Calculated properties

| formula | space group | functional | remark | result |
|---|---|---|---|---|
| Na<sub>2</sub>Ni<sub>3</sub>O<sub>4</sub> | Immm, orthorhombic | r²SCAN | - | crystallographic density D<sub>x</sub> 5.199 g/cm^3; mean nearest-neighbor separation 1.976 Å; cell parameter a 2.821 Å; lattice constant b 5.143 Å; c-axis lattice parameter 12.60 Å; mean bond length between the Ni site and its 4 nearest neighbours 1.894 Å |
| Zr<sub>6</sub>TiV<sub>3</sub>Ag<sub>2</sub> | Cmcm, orthorhombic | PBEsol | not the ground state | crystallographic density D<sub>x</sub> 7.234 g/cm^3; mean nearest-neighbor separation 2.843 Å; cell parameter a 6.447 Å; lattice constant b 21.24 Å; c-axis lattice parameter 6.462 Å |
| Sn<sub>2</sub>P<sub>3</sub>O<sub>10</sub> | Cm, monoclinic | r²SCAN | - | crystallographic density D<sub>x</sub> 4.170 g/cm^3; mean nearest-neighbor separation 1.609 Å; cell parameter a 5.617 Å; lattice constant b 14.59 Å; c-axis lattice parameter 4.836 Å; β (conventional cell) 99.73 degrees |
| NiSn2P3 | Cm | r²SCAN | - | crystallographic density D<sub>x</sub> 4.955 g/cm^3; mean nearest-neighbor separation 2.339 Å; cell parameter a 6.779 Å; lattice constant b 11.73 Å; c-axis lattice parameter 6.936 Å; β (conventional cell) 109.0 degrees |
| C<sub>2</sub>H<sub>4</sub>P<sub>4</sub> | Cc, monoclinic | rVV10 | - | crystallographic density D<sub>x</sub> 1.560 g/cm^3; mean nearest-neighbor separation 1.472 Å; cell parameter a 5.989 Å; lattice constant b 14.32 Å; c-axis lattice parameter 7.663 Å; β (conventional cell) 100.1 degrees |
| InCoS<sub>2</sub> | R-3m, rhombohedral | PBEsol | - | crystallographic density D<sub>x</sub> 5.428 g/cm^3; mean nearest-neighbor separation 2.336 Å; cell parameter a 3.320 Å; c-axis lattice parameter 22.87 Å; mean bond length between the In site and its 2 nearest neighbours 2.706 Å |
| Hg<sub>2</sub>Mg<sub>2</sub>S<sub>3</sub>Te | P4mm, tetragonal | r²SCAN | - | crystallographic density D<sub>x</sub> 6.141 g/cm^3; mean nearest-neighbor separation 2.594 Å; cell parameter a 3.778 Å; c-axis lattice parameter 12.76 Å; Mg-site bond distance averaged over the first neighbor shell 2.681 Å |
| HfIrSn | Pnma, orthorhombic | r²SCAN | - | crystallographic density D<sub>x</sub> 14.02 g/cm^3; mean nearest-neighbor separation 2.717 Å; cell parameter a 6.901 Å; lattice constant b 4.251 Å; c-axis lattice parameter 7.901 Å; minimum distance from Ir to any other atom 2.685 Å |